Computed values

NSF in P1 by r2SCAN+D4 -> formation energy from the elements -0.5 eV atom⁻¹
monoclinic Cu<sub>2</sub>SiS<sub>3</sub> in Cc by PBE -> formation energy from the elements -0.4 eV atom⁻¹
HfTaCo4 in F-43m by r2SCAN -> formation energy from the elements -0.2 eV atom⁻¹
Rb<sub>3</sub>GdF<sub>6</sub> (rubidium gadolinium fluoride) in P-3m1 by r2SCAN+rVV10 -> formation energy from the elements -3.5 eV atom⁻¹
Fe<sub>3</sub>F<sub>8</sub> (iron fluoride) in Cmmm by r2SCAN+U -> formation energy from the elements -2.5 eV atom⁻¹
NbBr<sub>3</sub>F<sub>2</sub> in I-4 by r2SCAN+rVV10 -> formation energy from the elements -1.9 eV atom⁻¹
Mn2FeO4Br in P4/nmm by PBE -> formation energy from the elements -1.3 eV atom⁻¹
YGeI in P-3m1 by r2SCAN+rVV10 -> formation energy from the elements -1.1 eV atom⁻¹
LaYSc<sub>2</sub>O<sub>6</sub> (lanthanum yttrium scandium oxide) in Pmn2<sub>1</sub> by PBE -> formation energy from the elements -3.5 eV atom⁻¹
RbRh<sub>2</sub>O<sub>4</sub> (rubidium rhodium oxide) in P2/m by r2SCAN -> formation energy from the elements -1.1 eV atom⁻¹
PbInO<sub>2</sub>Cl in P4mm by r2SCAN+rVV10 -> formation energy from the elements -1.6 eV atom⁻¹
ZnWO<sub>4</sub> (zinc tungsten oxide) in P3<sub>1</sub>21 by r2SCAN -> formation energy from the elements -2.1 eV atom⁻¹ [experimental value: ZnWO4 (monoclinic, P2/c): formation enthalpy -1230.9 kJ/mol (298 K)]
K<sub>2</sub>TaVN<sub>4</sub> (potassium tantalum vanadium nitride) in C222<sub>1</sub>, ISPIN = 1 by r2SCAN+rVV10 -> formation energy from the elements -1.0 eV atom⁻¹
SrLa2O4 in R-3m by r2SCAN -> formation energy from the elements -3.5 eV atom⁻¹
Ti<sub>8</sub>Co<sub>16</sub>Ga<sub>3</sub>Ge<sub>4</sub>C<sub>2</sub> in I4/mmm by r2SCAN -> formation energy from the elements -0.4 eV atom⁻¹
FeVO3F in Cc by r2SCAN+U -> formation energy from the elements -2.3 eV atom⁻¹
PtAuF<sub>6</sub> (platinum gold fluoride) in P-1 by r2SCAN -> formation energy from the elements -1.3 eV atom⁻¹
KNa(NO<sub>3</sub>)<sub>2</sub> in Pc by r2SCANh -> formation energy from the elements -1.0 eV atom⁻¹
LiBF<sub>4</sub> in Pmn2<sub>1</sub> by r2SCAN0 -> formation energy from the elements -3.3 eV atom⁻¹ [experimental value: LiBF4 (P3121): formation enthalpy -1838.4 kJ/mol (298 K)]
MgCu2-type SrAl<sub>2</sub> by r2SCAN -> formation energy from the elements -0.3 eV atom⁻¹
KMgMoF6 in Pmma by r2SCAN -> formation energy from the elements -3.1 eV atom⁻¹
Mn<sub>4</sub>Co<sub>2</sub>Si<sub>3</sub> (manganese cobalt silicide) in Amm2 by r2SCAN -> formation energy from the elements -0.4 eV atom⁻¹
Na3CuSe2 in P42/mcm by r2SCAN+rVV10 -> formation energy from the elements -0.9 eV atom⁻¹
matlockite-type BaIF in P4/nmm by r2SCAN -> formation energy from the elements -3.2 eV atom⁻¹
TiP-type MoC by r2SCAN -> formation energy from the elements -0.1 eV atom⁻¹ [experimental value: MoC (phase not stated): formation enthalpy -2 kcal/mol (298 K)]
stannite CoCu2S4Si by PBE -> formation energy from the elements -0.4 eV atom⁻¹
ZrTiAs (zirconium titanium arsenide) in P-62m by PBEsol -> formation energy from the elements -1.0 eV atom⁻¹
Tl2HgSnSe4 in C222 by r2SCAN+rVV10 -> formation energy from the elements -0.4 eV atom⁻¹
Li<sub>2</sub>Ti<sub>3</sub>O<sub>6</sub> (lithium titanium oxide) in Cmc2<sub>1</sub> by r2SCAN+U -> formation energy from the elements -2.9 eV atom⁻¹
Cr<sub>3</sub>SeCl<sub>7</sub> in P3m1 by r2SCAN+rVV10 -> formation energy from the elements -1.5 eV atom⁻¹
CdClF in Pmn2<sub>1</sub> by r2SCAN -> formation energy from the elements -1.9 eV atom⁻¹
cubic perovskite RbPbF<sub>3</sub> by r2SCAN+rVV10 -> formation energy from the elements -2.7 eV atom⁻¹